Calculated properties

| compound | space group | method | result |
|---|---|---|---|
| Ba2Bi2In2P | C2/m | r²SCAN+rVV10 | average Bader charge of Ba 1.26 e; average Bader charge of In 0.17 e; average Bader charge of Bi -0.70 e; average Bader charge of P -1.47 e |
| MnO5PbPu | P-1 | r²SCAN+U | magnetisation μ_0M 0.65 T |
| Ba3Fe3Se7 | P63mc | r²SCAN+rVV10 | bulk elastic modulus 30 GPa |
| dorallcharite (Fe3H6O14S2Tl) | - | r²SCAN+U | effective mass of electrons 5.20 m0 |
| Rh5IrS8 | F-43m | r²SCAN | average Bader volume of Rh 14.7 Å^3; average Bader volume of Ir 20.5 Å^3; average Bader volume of S 17.6 Å^3 |
| AgRh5S8 | F-43m | r²SCAN | Fermi-level DOS projected onto Ag 4d orbitals (per eV per Ag atom) 0.16; Fermi-level DOS projected onto Rh 4d orbitals (per eV per Rh atom) 0.44; Fermi-level DOS projected onto S 3p orbitals (per eV per S atom) 0.37 |
| Al2Pd8S | C2/m | r²SCAN | volume per atom 14.8 Å³/atom |
| C16H28Cl2Pt | P-1 | r²SCAN+rVV10 | electron occupation of the 5d subshell per platinum atom 8.5; normalized first moment of the occupied Pt 5d projected density of states about the VBM -1.99 eV; electron occupation of the 2p subshell per carbon atom 3.2; electron occupation of the 1s subshell per hydrogen atom 0.7; normalized first moment of the occupied H 1s projected density of states about the VBM -4.71 eV; electron occupation of the 3p subshell per chlorine atom 5.5 |